{"formula": "MgO", "case": "Os_{Mg}, μ_tot(q = +1) = 1 μB, μ_tot(q = 0) = 0 μB", "xc": "HISS", "remark": "such values missed their lab check", "structural relaxation energy of the q = +1 state from the atomic positions of the q = 0 state [eV]": 1.24, "HR factor, q = +1, starting at the q = 0 geometry": 15, "effective harmonic phonon energy of the q = +1 potential energy curve in the +1/0 configuration coordinate diagram [meV]": 80, "structural relaxation energy of the q = 0 state from the atomic positions of the q = +1 state [eV]": 1.27, "HR factor, q = 0, starting at the q = +1 geometry": 16, "effective harmonic phonon energy of the q = 0 potential energy curve in the +1/0 configuration coordinate diagram [meV]": 79}
{"formula": "HBr on chlorinated α-phase Al2O3(0001), terminal Cl density 5.1 nm⁻², bridging OH density 5.1 nm⁻²", "case": "adsorbed as the whole molecule, 0.73 per square nanometre", "xc": "r²SCAN+rVV10", "surface deformation energy [eV]": 0.29, "adsorbate preparation energy [eV]": 0.00, "adsorbate-surface interaction energy relative to the deformed fragments [eV]": -0.44, "E_c^nl contribution to E_ads [eV]": -0.20, "zero-point vibrational energy difference upon adsorption [eV]": 0.04, "largest harmonic wavenumber of the adsorbed species [cm^-1]": 2427}
{"formula": "amorphous InGaZnO_x (In/Ga/Zn molar ratio 10/1/1)", "case": "12 O atoms (those within 4 Å of the defect) at an O vacancy (charge 0; the missing O was bonded to 2 Ga and 1 Zn; nearest metals Ga at 1.5 Å, Ga at 1.7 Å, Zn at 2.1 Å, Ga at 3.2 Å and In at 3.5 Å)", "xc": "DFT (r2SCAN)", "remark": "not checked against measurements; a learned potential made the glass; it may ionize in a larger cell", "mean initial-state ΔE_B(O 1s) relative to the same atoms with no defect [eV]": -0.04}
{"formula": "lone Ga ad-atom on Al(111)", "xc": "r²SCAN+rVV10", "remark": "this method missed its lab check on barriers", "E_d (hopping, easiest direction) [eV]": 0.058}
{"formula": "an O vacancy with added 2 H near the interface of amorphous La2O3 on amorphous SiO2", "case": "0.5 Å into the amorphous La2O3 from interface 1", "xc": "HISS", "remark": "one site in one model; shallow levels aren't counted; the passivant doesn't stay bonded at the defect; includes a wider rearrangement of the stack; its depth differs with its charge", "equilibrium trap charge state with E_F at E_v of a-La2O3 [e]": 4, "q(E_F = E_CBM), a-La2O3 [e]": 0.00}
{"formula": "amorphous InGaZnO4 network", "case": "reaction In-O + HCl → In-Cl + H-O of one molecule with one In-O bond, one 2.09 Å In–O bond picked for a low transition state and a low product, attacked In bonded to 5 O, leaving O bonded to 1 Zn and 2 In at 93° and 132° to the bond", "xc": "r²SCAN+rVV10", "remark": "a learned potential made the glass; other bonds change too; the molecule falls apart with no barrier; includes a lasting rearrangement of the glass", "ZPE(products) − ZPE(free reactant molecule) − ZPE(empty glass) [eV]": 0.17}
{"formula": "monoclinic Ga2O3", "case": "(V_{O}–S_{O}) defect complex, at O sites with 3 Ga neighbors (average 1.91 Å) and 4 Ga neighbors (average 2.01 Å), spin moment 0 μB in the +2 charge state and 1 μB in the +1 charge state, with the +1 charge state in a metastable structure", "xc": "hybrid DFT (HSE06)", "remark": "one charge is never the lowest (negative U); the host also self-traps holes; such energies were too low in their lab check", "vertical optical emission energy, defect to valence band, charge +1 before capture [eV]": 3.05}
{"formula": "Si", "case": "(Li_{i}–Pt_{Si}) defect complex, charge 0, spin 1/2, about C1 symmetry, nucleus: Pt with 4 Si at 2.34 to 2.36 Å and 1 Li at 2.50 Å, part of the defect and with the most spin", "xc": "DD-PBE0 on HSE06 geometries", "remark": "transition-metal guests' couplings missed their lab check; the ground state is unsure; much of the isotropic part may be the PAW potential's error; the orbital term is left out, and may be large", "A_iso(¹⁹⁵Pt) [MHz]": -239}